{"compound": "the reaction Ir(CH2CHCH2)(CO)3(g) + 6 H2O(g) → Ir(s) + 3 CO2(g) + 3 CO(g) + 17/2 H2(g)", "method": "RPBE//rev-vdW-DF2", "remark": "this method missed its lab check, putting depositions too far uphill", "electronic energy change of the reaction, ΔE [eV]": 4.29, "ΔrG at 200 °C, pi = 1 bar for every gas [eV]": -1.46, "ΔrG at 300 °C, pi = 1 bar for every gas [eV]": -2.32, "ΔrG at 400 °C, pi = 1 bar for every gas [eV]": -3.19}
{"compound": "reaction Co(acac)2(g) + 4 Zn(C2H5)2(g) → Co(s) + 4 Zn(g) + 2 CH3CCH(g) + 8 C2H4(g) + 4 CO(g) + 7 H2(g)", "system": "acac: acetylacetonate", "method": "rev-vdW-DF2", "remark": "this method missed its lab check, putting depositions too far uphill", "electronic energy change of the reaction, ΔE [eV]": 17.56, "ΔrG at 200 °C, pi = 1 bar for every gas [eV]": 2.41, "ΔrG at 300 °C, pi = 1 bar for every gas [eV]": -0.29, "ΔrG at 400 °C, pi = 1 bar for every gas [eV]": -2.98}